bare TiN(100), reaction C2F3O2* → C2F3O* + O* at a full inhibitor layer of CF3COOH (bound by CF3COOH → C2O2F3* + ½ H2; 5.6 per nm²), 1.78 nm² cell / optB88-vdW//r2SCAN+rVV10 (remark: r2SCAN+rVV10 missed its lab check on layers' densities and losses) / activation barrier: 2.56 eV
a-HfO₂ with a surface OH coverage of 6.7 per nm², reaction O-[C4H12NSi]* + Hf(OiPr)4 → O-Hf(OiPr)3* + [C4H12NSi]OiPr (Hf(OiPr)4 = tetraisopropoxohafnium) at a full inhibitor layer of bis(dimethylamino)dimethylsilane (bound by SiMe2(NMe2)2 + H* → SiC4H12N* + C2H7N; 1.7 per nm²), 1.19 nm² of surface per supercell / HSE06-D3(BJ)//r2SCAN+rVV10 (remark: not checked against measurements; crowded by its periodic images; one patch of a glass that a learned potential made) / activation barrier (from the adsorbed state): 2.21 eV